DFT results

Crystal; Space group; Case; Method; Remark; Result
Sn3GeSi2N8; R3m; neutral Sn-on-Si antisite (4-fold site), 28-atom cell, from the pure elements; PBEsol+D3(BJ); doubtful: it includes the strain energy of another functional's geometry; formation energy 2.3 eV
Ni3W; Pm-3m; -; PBEsol; -; "cell parameter a 3.600 Å; crystal density 12.81 g cm⁻³; average nearest-neighbour interatomic distance 2.546 Å; mean interatomic distance between nickel and its 12 nearest neighbouring atoms 2.546 Å"